TaCo2Al5 (I4/mmm); r²SCAN; stiffness matrix element C33: 268.5 GPa; stiffness matrix element C44: 124.3 GPa; Poisson's ratio (Voigt–Reuss–Hill average): 0.208; polycrystalline P-wave velocity: 6.900 km s⁻¹; shear sound speed (polycrystalline): 4.191 km s⁻¹; ΘD (elastic): 579.2 K
Ti2WB2 (No. 127); r²SCAN; stiffness matrix element C33: 418.1 GPa; stiffness matrix element C44: 187.8 GPa; Poisson's ratio (Voigt–Reuss–Hill average): 0.202; polycrystalline P-wave velocity: 7.405 km s⁻¹; shear sound speed (polycrystalline): 4.525 km s⁻¹; ΘD (elastic): 659.4 K
ordered Sn0.2Si0.8 (No. 141), lattice fixed to that of GeSi4; HSE06; stiffness matrix element C33: 174.6 GPa; stiffness matrix element C44: 66.49 GPa; Poisson's ratio (Voigt–Reuss–Hill average): 0.303; polycrystalline P-wave velocity: 7.264 km s⁻¹; shear sound speed (polycrystalline): 3.865 km s⁻¹; ΘD (elastic): 468.9 K
NbIr2Al5 (No. 139), lattice fixed to that of NbNi2Al5; r²SCAN; stiffness matrix element C33: 333.5 GPa; stiffness matrix element C44: 147.9 GPa; Poisson's ratio (Voigt–Reuss–Hill average): 0.252; polycrystalline P-wave velocity: 6.722 km s⁻¹; shear sound speed (polycrystalline): 3.871 km s⁻¹; ΘD (elastic): 533.6 K
TaAg6Sb (No. 123); HSE06 (remark: doubtful: it relaxed to a cell whose proportions differ from the given one's by over 8%); stiffness matrix element C33: 101.3 GPa; stiffness matrix element C44: 44.31 GPa; Poisson's ratio (Voigt–Reuss–Hill average): 0.417; polycrystalline P-wave velocity: 3.415 km s⁻¹; shear sound speed (polycrystalline): 1.291 km s⁻¹; ΘD (elastic): 165.0 K
TaWNb2Si4As4 (No. 107), lattice fixed to that of TaWNb2Si4P4; GGA-PBEsol; stiffness matrix element C33: 452.8 GPa; stiffness matrix element C44: 131.0 GPa; Poisson's ratio (Voigt–Reuss–Hill average): 0.254; polycrystalline P-wave velocity: 6.763 km s⁻¹; shear sound speed (polycrystalline): 3.885 km s⁻¹; ΘD (elastic): 525.4 K
SrCoSn2Ge (I4mm); GGA-PBEsol; stiffness matrix element C33: 120.2 GPa; stiffness matrix element C44: 31.54 GPa; Poisson's ratio (Voigt–Reuss–Hill average): 0.299; polycrystalline P-wave velocity: 4.128 km s⁻¹; shear sound speed (polycrystalline): 2.211 km s⁻¹; ΘD (elastic): 262.9 K
NbRuCo (No. 194); BEEF-vdW; stiffness matrix element C33: 414.8 GPa; stiffness matrix element C44: 68.88 GPa; Poisson's ratio (Voigt–Reuss–Hill average): 0.317; polycrystalline P-wave velocity: 6.081 km s⁻¹; shear sound speed (polycrystalline): 3.150 km s⁻¹; ΘD (elastic): 435.9 K